Computed values

Calculations on the (11$\bar{2}$0) surface of Ge2 La1 Ni2 Zr1 (space group P$\bar{3}$m1) (d$_{slab}$ = 6.3 Å) with r2SCAN+rVV10 yield a near-Fermi-level density of states (DOS, window half-width ≈ 0.2 eV) of 0.855 states/eV per atom.

Calculations on In3 Ni7 (space group C2/m) with DFT (r2SCAN) yield a near-Fermi-level density of states (DOS, window half-width ≈ 0.2 eV) of 0.756 states/eV per atom.

With DFT (r2SCAN), we obtain for a slab model of the (101) surface of Nb1 Pd1 (approximately 9 Å thick, {111} in cubic notation) a near-Fermi-level density of states (DOS, window half-width ≈ 0.2 eV) of 0.951 states/eV per atom.

Calculations on Al2 Au1 Sc3 (space group P4/mmm) with AM05 yield a near-Fermi-level density of states (DOS, window half-width ≈ 0.2 eV) of 0.754 states/eV per atom.

With hybrid DFT (HSE06), we obtain for the (110) surface of Ba1 In2 Y1 (space group P4/mmm) (d$_{slab}$ = 5.5 Å) a near-Fermi-level density of states (DOS, window half-width ≈ 0.2 eV) of 0.593 states/eV per atom.

With HSEsol, we obtain for the (100) surface of Mo1 Ru1 V1 (space group P4/nmm) (d$_{slab}$ = 6.0 Å) a near-Fermi-level density of states (DOS, window half-width ≈ 0.2 eV) of 0.618 states/eV per atom.

Calculations on a slab model of the (001) surface of Pt2 Ta1 (roughly 10 angstroms thick) with DFT (PBEsol) yield a near-Fermi-level density of states (DOS, window half-width ≈ 0.2 eV) of 0.579 states/eV per atom.

With DFT (PBEsol), we obtain for the (11$\bar{2}$0) surface of Au1 In1 Zr1 (space group P6$_{3}$mc) (d$_{slab}$ = 4.6 Å) a near-Fermi-level density of states (DOS, window half-width ≈ 0.2 eV) of 1.050 states/eV per atom.

Calculations on a (001) film of Ti4Nb2Mo (about 12 Å thick ({11-20} on the underlying hexagonal axes), with V for the outermost Nb) with hybrid DFT (HSE06) yield a near-Fermi-level density of states (DOS, window half-width ≈ 0.2 eV) of 1.042 states/eV per atom.

Calculations on the (100) surface of Ca1 Cu1 Sn1 (space group P4/nmm) (d$_{slab}$ = 4.4 Å) with DFT (PBEsol) (remark: doubtful) yield a near-Fermi-level density of states (DOS, window half-width ≈ 0.2 eV) of 0.608 states/eV per atom.

Calculations on Al2 Hf1 Pd4 Ti1 (space group P$\bar{6}$m2) with vdW-DF3-opt1 yield a near-Fermi-level density of states (DOS, window half-width ≈ 0.2 eV) of 0.669 states/eV per atom.

Calculations on Co3 Cs1 O6 (space group C2/m) with DFT (r2SCAN) yield a near-Fermi-level density of states (DOS, window half-width ≈ 0.2 eV) of 0.493 states/eV per atom, a spin polarization near E$_{F}$ of -99.68 % and a largest local spin magnetic moment μ$_{spin}$ of 0.548 μ_B.